First-principles data

* monoclinic indium gallium zinc oxide (P2/m), manganese dopant on a gallium site, Ga and Zn ordered in rows, charge 0, spin 2, about Cs symmetry, nucleus: Zn with 4 O at 1.97 to 2.03 Å, 3.13 Å from the atom with the most spin, mean of 2 alike: DFT-HSE06 (remark: the isotropic part lacks core polarization) principal ⁶⁷Zn hyperfine value (smallest in size) 1.71 MHz, principal ⁶⁷Zn hyperfine value (middle in size) 1.74 MHz, principal ⁶⁷Zn hyperfine value (largest in size) 2.26 MHz
* zincite (zinc monoxide), platinum dopant on a zinc site, charge +2, spin 1, about C3v symmetry, nucleus: Zn with 4 O at 1.92 to 2.07 Å, 3.04 Å from the atom with the most spin, mean of 3 alike: DFT-HSE06 (remark: the ground state is unsure; the isotropic part lacks core polarization) principal ⁶⁷Zn hyperfine value (smallest in size) -2.30 MHz, principal ⁶⁷Zn hyperfine value (middle in size) -2.47 MHz, principal ⁶⁷Zn hyperfine value (largest in size) -2.56 MHz